| Compound | Space group | Case | Method | Remark | Substitutional energy [eV] |
|---|---|---|---|---|---|
| Ru2Al3 | I4/mmm | As substituting for Al (next to 9 Al and 5 Ru), 1 in 27 | r²SCAN+rVV10 | - | 0.52 |
| Y5TiN6 | C2/m | O substituting for N (site 1 of 2), 1 in 18 | HSE | - | -2.74 |
| Pt₂Pd₄B | Fddd | In-on-Pd substitution (In_Pd), 1 in 16 | HSE | - | -1.53 |
| AsS₂ | P2₁ | Ga-on-S substitution (Ga_S) (site 3 of 8), 1 in 16 | HSE | doubtful: it includes the strain energy of another functional's geometry | 0.60 |
| ZnSnPSb | I2₁2₁2₁ | Se-on-P substitution (Se_P), 1 in 8 | MACE-MPA-0 (machine-learned potential) | - | -0.54 |
| GeSi₆C | Amm2 | Bi-on-Ge substitution (Bi_Ge), 1 in 4 | GGA-PBEsol | - | 1.61 |
| Co₃Ni₃Si₄ | Pmm2 | Pd-on-Ni substitution (Pd_Ni) (next to 2 Co, 3 Ni and 6 Si), 1 in 12 | MACE-MPA-0 (machine-learned potential) | - | 0.10 |
| K₇NbAs₄ | Pmn2₁ | Sr-on-K substitution (Sr_K) (3-fold site), 1 in 14 | r²SCAN+D3(BJ)-ATM | doubtful: it includes the strain energy of another functional's geometry | 0.04 |
| Sn₃Ge₈Si | P3m1 | Ga-on-Si substitution (Ga_Si), 1 in 4 | LDA | doubtful | -0.23 |
| La₂Au₃AgAl₄ | C222 | Pb-on-Al substitution (Pb_Al) (site 2 of 3), 1 in 12 | r²SCAN | - | 1.04 |
| 1T-hafnium disulfide | P3̄m1 | Re-on-Hf substitution (Re_Hf), 1 in 9 | GGA-PBEsol | doubtful: it includes the strain energy of another functional's geometry | 4.81 |
| GeSe₂ (germanium diselenide) | I4̄2d | Mo-on-Ge substitution (Mo_Ge), 1 in 10 | MACE-MPA-0 (machine-learned potential) | - | 0.15 |